Computed values

r2SCAN+rVV10 gives Zn2MoWS8 (#3) a mean distance from Mo to its 6 nearest neighbours of 2.393 Å and a mean distance from W to its 6 nearest neighbours of 2.385 Å.
r2SCAN+D3(BJ) predicts that Mo3S4SeTe (Cm) has a mean distance from Mo to its 6 nearest neighbours of 2.476 Å.
r2SCAN gives NbCrMo (Imma) a mean distance from Mo to its 6 nearest neighbours of 2.554 Å.